compound  space group  system  theory  computed band gap [eV]
tetragonal WCuPtNi  I-4m2  -  hybrid DFT (HSE06)  0.0
ScInGa2N4  P3m1  at 4.5 GPa  hybrid DFT (HSE06)  2.3
trigonal GaAl₃B₂P₆  P3m1  cell parameters taken from GaAl₃B₂As₆  hybrid DFT (HSE06)  1.5
SnGe7C4  P3m1  -  BLYP  0.0
orthorhombic Ba₂SrO₃  Cmcm  at a pressure of 4.5 GPa  DD-RSH-CAM  5.2
MgZnSSe  R3m  -1.6% biaxial strain in the (10-10) plane  hybrid DFT (HSE06)  3.1
trigonal SnGe₅  P3m1  -  hybrid DFT (HSE06)  0.0
hexagonal RbBaAs  P6₃/mmc  cell parameters taken from KBaAs  DFT (LDA)  0.5
CsZn4BiAs2  P4/mmm  at 1.5 GPa  DFT (r2SCAN)  0.0
monoclinic Sb₂SSeTe  P2₁/m  ε_biax = +3% in the (010) plane, all other strains zero  HSEsol  0.7
monoclinic lanthanum yttrium oxide  P2₁/m  -  DFT (r2SCAN)  3.2
tetragonal CdHg₃Te₄  I-42m  at a pressure of 3 GPa  r²SCANh  0.5